Simulation summary

r²SCAN gives Nb2SnC MAX phase (space group P63/mmc) a mean Bader basin volume V_Bader of Nb of 13.9 Å³, a mean Bader basin volume V_Bader of Sn of 24.3 Å³ and a mean Bader basin volume V_Bader of C of 11.6 Å³.
r²SCAN predicts that Sr2FeRh2 (space group C2/c) has a mean Bader basin volume V_Bader of Sr of 19.8 Å³, a mean Bader basin volume V_Bader of Fe of 19.1 Å³ and a mean Bader basin volume V_Bader of Rh of 27.9 Å³.
r²SCAN gives BaIn2O4 (space group P21/m) a mean Bader basin volume V_Bader of Ba of 25.5 Å³, a mean Bader basin volume V_Bader of In of 11.9 Å³ and a mean Bader basin volume V_Bader of O of 15.2 Å³.
r²SCAN predicts that Sm3Ru2Ge4 (space group C2/m) has a mean Bader basin volume V_Bader of Sm of 19.0 Å³, a mean Bader basin volume V_Bader of Ru of 20.5 Å³ and a mean Bader basin volume V_Bader of Ge of 21.9 Å³.
r²SCAN predicts that MgP3O9 (space group Cc) has a mean Bader basin volume V_Bader of Mg of 4.7 Å³, a mean Bader basin volume V_Bader of P of 2.9 Å³ and a mean Bader basin volume V_Bader of O of 16.7 Å³.
r²SCAN predicts that Rb2MoO4 (space group Pnma) has a mean Bader basin volume V_Bader of Rb of 26.6 Å³, a mean Bader basin volume V_Bader of Mo of 11.2 Å³ and a mean Bader basin volume V_Bader of O of 19.6 Å³.
r²SCAN predicts that PrPd2Ge (space group Pnma) has a mean Bader basin volume V_Bader of Pr of 19.9 Å³, a mean Bader basin volume V_Bader of Pd of 20.4 Å³ and a mean Bader basin volume V_Bader of Ge of 17.2 Å³.
r²SCAN predicts that ordered AmSe₁.₇₅S₀.₂₅ (space group #1) has a mean Bader basin volume V_Bader of Am of 20.2 Å³, a mean Bader basin volume V_Bader of Se of 25.7 Å³ and a mean Bader basin volume V_Bader of S of 26.1 Å³.